When C on O's site next to Ca on Al's site in alpha-Al2O3 [R-3c] (charge -1, spin 1, about C1 symmetry, nucleus: Ca with 5 O at 2.07 to 2.34 Å and 1 C at 2.34 Å, part of the defect, 2.34 Å from the atom with the most spin) is calculated with DD-PBE0 on HSE06 geometries (remark: the isotropic part lacks core polarization), the ⁴³Ca Fermi-contact hyperfine constant is -16.6 MHz and the anisotropic ⁴³Ca hyperfine constant b (A∥ = a + 2b) is -3.09 MHz.
When the band of the Si-H stretch of SiH bonded to two Cl and Ge (one mode per cell) at the reacting site after the step SiH2Cl2(g) → SiHCl2* + H* (at the two atoms of one dimer (bare Si and bare Ge)) on bare Si(001) slab with the (2×1) reconstruction (simulation cell of 2.4 nm²) is calculated with rev-vdW-DF2 (remark: not checked against measurements; the product may have lower forms), the infrared band strength per cell for out-of-plane polarisation is 0.5 km/mol.
We ran r2SCAN+rVV10 on the Mo(110)/wz-Al0.67Sc0.33N(0001)/Mo(110) heterostructure under short-circuit conditions (8 cation planes thick, ordered alloy with zigzag chains of the rarer cation, bcc Mo strained to fit the film, abrupt single-domain model, polarized from bottom to top, with one N vacancy in the layer of cation plane 6 from the bottom, one per 83 Å², neutral cell, planes counted from the interface that the polarization points away from) (remark: not checked against measurements) and found that its out-of-plane polar cation–anion displacement in cation layer 1 is 0.52 Å, its out-of-plane polar cation–anion displacement in cation layer 2 is 0.48 Å, its out-of-plane polar cation–anion displacement in cation layer 3 is 0.49 Å, its out-of-plane polar cation–anion displacement in cation layer 4 is 0.49 Å, its out-of-plane polar cation–anion displacement in cation layer 5 is 0.49 Å and its out-of-plane polar cation–anion displacement in cation layer 6 is 0.53 Å.
We ran DD-r2SCAN on a pair made of a silicon-on-hafnium antisite and a silicon-on-hafnium antisite in hafnon (HfSiO4) (lowest-energy configuration for each charge state) (remark: not checked against measurements) and found that its relaxation volume in charge state -2 with the Fermi level at the valence band maximum is 11.0 Å^3, its relaxation volume (charge state -2, electron reservoir at the CBM) is 3.2 Å^3, its dE_f/dε_∥ ((001) biaxial strain, tension positive, charge state -2, E_F = E_VBM) is -146 meV/%, its dE_f/dε for uniaxial stress ∥ [100] (ε > 0 in tension, q = -2, E_F = E_VBM, min. over orientations) is -74 meV/% and its maximum strain derivative of the defect formation energy over orientations, uniaxial tension along [100], charge state -2, Fermi level at the VBM is -64 meV/%.
We ran DFT-HSE06 on a pair made of a substitutional oxygen impurity at the nitrogen site and a boron vacancy in c-BN (charge 0, spin 1, about C3v symmetry, nucleus: O with 3 B at 1.53 Å, part of the defect, 2.8 Å from the atom with the most spin) and found that its net p-electron spin within the atom's projector augmented-wave sphere is 0.001 electrons.
When a C atom (in C4H12N2Si; bonded to 3 H and N; C-N 1.50 Å) of reacted SiH(NMe2)3 (split into C4H12N2Si (on Ga and O), H (on Ga) and C2H6N (on Ga)) on beta-Ga2O3 (010) (clean surface) (at a coverage of 0.73/nm²) is calculated with HSE06 ΔSCF on r2SCAN+rVV10 geometries (remark: not checked against measurements; the surface is metastable, as it has a lower form; other products may be lower), the ΔBE(C 1s) vs. C bonded to 3 H and N in SiH(NMe2)3(g) is 0.71 eV.
We ran r2SCAN+rVV10//rev-vdW-DF2 on the reaction Ta(CH3)3Cl2* + H* → Ta(CH3)2Cl2* + CH4* on Al-terminated Al3Ta(110) precovered with 17.2 H per nm² (A = 1.4 nm²) (remark: the same calculation in rev-vdW-DF2 missed its lab check on clean surfaces' barriers; the barrier may be too high, as the path starts above the reactants' lowest state; the surface itself rearranges; the layer rearranges into a higher form than its reference, and a lower one may exist; the search may have missed a lower arrangement of the layer; may include a further rebuilding of the surface; the clean surface was searched harder than the layer; it binds differently on the clean surface) and found that its change in transition-state energy from the clean surface, with both energies relative to the gas is 2.40 eV.
When CH3CH adsorbed on Si/Ti-terminated C54-TiSi2(131) (axes a < b < c) is calculated with rev-vdW-DF2, the net atoms-in-molecules (AIM) charge of the adsorbate is -1.15 e, the work function shift on adsorption at 1 adsorbate per 1.11 nm² is -0.38 eV and the highest unscaled harmonic adsorbate frequency ω_max is 2997 1/cm.